Calculated properties

| compound | system | functional | remark | result |
|---|---|---|---|---|
| gaseous Zr(NMe2)3⁻ | singlet, anion of: tris(dimethylamido)zirconium | ωB97M-V//ωB97X-D3(BJ) | more diffuse functions might bind the anion more | relative electronic energy of the triplet (singlet = 0) 0.44 eV |
| dipolar dissociation (DD) channel e⁻ + SO₂F → F⁻ + [SO₂]⁺ + e⁻ (gas phase) | - | PBE0-D3(BJ)//ωB97X-D3(BJ) | not checked against measurements | thermochemical onset at 0 K 10.98 eV |
| otherwise H-covered Si(001)-2×1 | reaction Cl* + H* → HCl(g) (recombinative desorption) with one atom from each of two neighbouring top atoms that aren't dimerised (SiH-Cl and SiH-H), 2.36 nm² cell | r2SCAN+rVV10 | not checked against measurements | reaction energy with products at infinite separation 0.94 eV; surface reaction energy excluding product desorption 0.80 eV; desorption energy of the volatile product 0.13 eV |
| clean cobalt (0001) surface | HfCl4 adsorbed on a full inhibitor layer of bis(dimethylamino)dimethylsilane (bound by SiMe2(NMe2)2 → SiC6H17N2* + ½ H2; 0.7 per nm²), 1.47 nm² surface unit cell, gas-phase pressure of 10 Pa | transition-state theory on rev-vdW-DF2//r2SCAN+rVV10 | not checked against measurements; with estimated vibrations | log10 of the equilibrium fractional coverage by the intact molecule at 250 °C, ignoring reactions 0.0 |
| an O vacancy near the interface of Al2O3 on Al0.25Ga0.75N(0001) | 3.9 Å into the amorphous Al2O3 from interface 2, the N face, (000-1), of Al0.25Ga0.75N against Al2O3, at a site bonded to 4 Al | TASK | one site in one model; the glass itself may hold the carrier; a lower structure may be missing; the same calculation in HSE06 missed its lab check | (+2/0) charge transition level above the VBM of Al₀.₂₅Ga₀.₇₅N 3.66 eV |
| isomerization of the cyclic adsorbate cyclo[C(CHC)CCHCHCCH(O)]* to ring-opened CCHCHCC(CHC)CHO* on Ru(101̄5) | - | rev-vdW-DF2 | - | r‡(C–C), breaking bond 1.97 Å; absolute value of the transition-state imaginary frequency, frozen slab 500 cm-1; net Bader charge of the adsorbate at the transition state -1.76 e; E_ZPE(TS) − E_ZPE(IS) -0.09 eV |
| loss of one Cl atom from adsorbed SiClI₂ to the surface, forming SiI₂* and Cl*, on Si-terminated TaSi₂(101̄2) | - | RPBE//rev-vdW-DF2 | - | activation energy from the adsorbed reactant 0.36 eV |
| surface reaction AlH(CH₃)₂Cl_ads → AlH(CH₃)₂_ads + Cl_ads on IrAl(110), Al/Ir termination | - | harmonic transition-state theory on r2SCAN+rVV10//rev-vdW-DF2 | the same calculation in rev-vdW-DF2 missed its lab check on barriers; a bond is so stretched that an adsorbate may be little more than its pieces | log10 kf(200 °C) in s⁻¹ 10.1; log10 kf(300 °C) in s⁻¹ 10.6; log10 kf(400 °C) in s⁻¹ 11.0; log10 of the site-normalized backward rate constant in s⁻¹ at unit coverages, 300 °C 11.1 |
| (213̄0)-plane 180° domain wall of wz-ZnO | IDB*, kink density 1 per 2.5 cells, wall displacement via kink migration, εxx = εyy = -1% with z along the polar axis | HSE06 on r2SCAN+rVV10 geometries | not checked against measurements; small changes of the gap are unreliable | calculated energy gap (of a single domain, on the supercell's k-mesh) 2.52 eV; calculated energy gap (with the walls, on the supercell's k-mesh) 2.53 eV; valence-band offset relative to a single domain 0.03 eV; Ec − Ec(single domain) 0.03 eV |
| the reaction Si2H6* → 2 SiH3* on Si-terminated TiSi(210) (axes b < c < a) | - | optB88-vdW//rev-vdW-DF2 | the same calculation in rev-vdW-DF2 missed its lab check | apparent activation energy relative to the gas-phase reactant -1.26 eV |
| gas-phase dissociative ionization e⁻ + GaMe2(dmae) → GaMe(dmae) + CH3⁺ + 2 e⁻ | dmae: 2-dimethylaminoethoxo | ωB97M-V//ωB97X-D3(BJ) | not checked against measurements | thermochemical onset at 0 K 13.06 eV |
| SiCl₂F₂* ⟶ SiCl₂F* + F* at the Ni-terminated (100) facet of δ-phase Ni₂Si (lattice constants b < a < c) | - | optB88-vdW//rev-vdW-DF2 | not checked against measurements | reaction energy with each species adsorbed separately -0.27 eV |
| amorphous InGaZnO4 of low density (4.75 g/cm³) | O atom (bonded to 4 Zn; 2.64 Å from the defect) at an O vacancy holding one H (charge -1; as H on metal; the missing O was bonded to 2 In and 1 Zn; nearest metals In at 2.1 Å, In at 2.1 Å, Zn at 2.2 Å, Zn at 2.7 Å and Zn at 3.6 Å) | r²SCAN | such values missed their lab check; a learned potential made the glass; metals trap two of the electrons, and in HSE06 such forms are almost never as stable as charge +1 | electric quadrupole coupling constant C_Q of the O-17 nucleus -2.93 MHz; asymmetry ηQ of the quadrupole coupling tensor 0.49 |
| bare W(110) substrate | ordered monolayer of the thiol C12H10S (R-SH → RS* + ½ H2, R = biphenyl-4-yl), molecules packed at 3.54 per nm², 1 to a cell | BEEF-vdW on rev-vdW-DF2 geometries | not checked against measurements | grafting energy per molecule from the vapour onto the ungrafted surface (favourable when negative) -2.60 eV; substrate workfunction (WF) before SAM deposition 5.05 eV |
| gas-phase reaction Mo(MeCp)(CO)2(NO) + C6H5OH → Mo(OC6H5)(CO)2(NO) + MeCpH | second reactant: a molecular model of a phenolic hydroxyl; surface modeled: an oxidised carbon mask, or a resist; MeCpH: 1-methylcyclopentadiene | ωB97X-D3(BJ) | - | molar activation entropy from infinitely separated reactants along the singlet reaction path at 1 bar and 298 K -180.9 J/(mol K); ZPE correction to the singlet barrier height measured from the isolated reactants -12.9 kJ mol⁻¹ |
| gaseous Mo(N2) | name: (dinitrogen)molybdenum | ωB97M-V//ωB97X-D3(BJ) | - | energy of the optimised cation relative to the vertically ionised molecule -0.60 eV; energy of the optimised anion relative to the vertically formed anion -0.03 eV |
| a Si dangling bond (backed by two C and one N) near the interface of nitrided SiO2 on 4H-SiC(11-20) | 0.6 Å into the 4H-SiC from interface 1, total charge 0, reaction: Si• + HCl → Si-Cl + H | RPBE | one path at one site in one model; the start is hardly a minimum; the reactants have a lower arrangement; not checked against measurements | energy of the reaction-path starting point relative to the neutral dangling bond and HCl at infinite separation 1.71 eV |
| (111) surface of TiN with a full oxygen overlayer where the next nitrogen layer would lie and hydrogen on every third oxygen atom | C atom (bonded to H and 2 C) of intact adsorbed hexafluoroacetylacetone (enol), areal coverage of 1.08 per square nanometer | r2SCAN on r2SCAN+rVV10 geometries | an idealized termination; a bond of the surface opens | ground-state Bader charge of C 0.03 e; Bader charge of C with the core hole (hole charge included) -1.24 e; Bader electrons gained by the adsorbate upon core-hole creation (overestimates the charge transfer) 0.67 |
| Ge(111):H (1 H per top Ge) | etch step (*Ge)SiHF2 + HF(g) → *GeH + SiHF3(g) (HF breaking the last Si-Ge back bond), 1.25 nm² slab model | transition-state theory on r2SCAN+rVV10 | this method missed its lab check on barriers | log10 of the reaction rate per free site in s⁻¹ from the gas phase at 1 Torr and 25 °C -13.3; log10 of the reaction rate per free site in s⁻¹ from the gas phase at 1 Torr and 250 °C -6.5; log10 of the reaction rate per free site in s⁻¹ from the gas phase at 1 Torr and 600 °C -2.8; log base 10 of the per-second reaction rate constant of the adsorbed species at 25 °C -7.8; log base 10 of the per-second reaction rate constant of the adsorbed species at 250 °C 0.6 |
| Ru/Si-terminated CsCl-structured RuSi(110) with adsorbed cyclo[CH₂CH₂CH₂CH₂CH₂] | - | optB88-vdW//rev-vdW-DF2 | the same calculation in rev-vdW-DF2 missed its lab check | adsorption energy E_ads (negative = bound) -0.62 eV; formation energy with CH₄(g) and H₂(g) as reference states 2.86 eV |
| MoSi₂(110)/TaN(111)/MoSi₂(110) trilayer (C11b MoSi₂, 7 atomic layers of Ta-terminated rock-salt TaN) | bottom layer first, near-coincidence cell with 3, 7 and 3 surface unit cells, strain no more than 3.3%, twist angles between neighbouring crystals' close-packed directions θ1 = 19°, θ2 = 19° | RPBE | the same calculation in r2SCAN missed its lab check; an idealized interface; a lower structure may exist | adhesive work between TaN and the MoSi₂ above it 4.15 J m-2 |
| a rearranged form of bare β-Si3N4(0001), after replacing 2 N by 3 O at 4.0 places per nm² | 1.50 nm² cell | r2SCAN+rVV10 | a rebuilt layer, which a real surface needn't reach; from a provisional projection | baseline mean ICOHP per surviving Si–N back bond, prior to modification, surface Si that goes on to bond 1 added O -7.75 eV; avg. ICOHP (Si–N back bonds, intact), after modification, surface Si bound to 1 added O -8.15 eV |
| acetylacetone (enol) adsorbed on amorphous Al2O3 with 7.2 OH per nm² | not dissociated, surface concentration 0.90E14 cm-2 | RPA@PBEsol//r2SCAN+rVV10 | not checked against measurements; one small patch, and a learned potential made the glass; the surface is metastable, as it has a lower form | adsorption energy (negative if bound) -1.11 eV |
| isolated neutral Hf–Au diatomic system | minimum-energy electronic state among those found | scalar-relativistic r2SCAN | - | relative energy E_rel of the second-lowest vs. the lowest electronic configuration found at 0.45 Å 0.78 eV; relative energy E_rel of the second-lowest vs. the lowest electronic configuration found at 0.6 Å 0.46 eV; relative energy E_rel of the second-lowest vs. the lowest electronic configuration found at 0.7 Å 0.35 eV; relative energy E_rel of the second-lowest vs. the lowest electronic configuration found at 0.8 Å 0.06 eV; relative energy E_rel of the second-lowest vs. the lowest electronic configuration found at 0.9 Å 0.21 eV; relative energy E_rel of the second-lowest vs. the lowest electronic configuration found at 1 Å 0.21 eV |